Computed values

Compound	Symmetry	Theory	Energy of formation [eV per atom]
monoclinic chromium tetraphosphide	#15	r²SCAN+rVV10	-0.33